Calculated properties

bare Ru(0001) versus amorphous InGaZnO4 with 6.9 OH per nm², initial uptake of bis(ethylcyclopentadienyl)ruthenium with no inhibitor, precursor at 10 Pa | transition-state theory on r2SCAN+rVV10 (no better than guessing on published processes) (remark: this method missed its lab check on sticking probabilities; first steps on ideal surfaces, not a film's selectivity; one patch of a glass that a learned potential made; the slab has a lower form; this approach missed its lab check on selectivity; uptake on Ru(0001) may be too high) | decadic logarithm of the uptake rate ratio r(Ru(0001))/r(InGaZnO4) at 250 °C: 15.3 | decadic logarithm of the uptake rate ratio r(Ru(0001))/r(InGaZnO4) at 350 °C: 12.8